Calculated properties

Task: estimate the r²SCAN result for BeGdB (P-6m2, no. 187).
Answer: bulk modulus K 107 GPa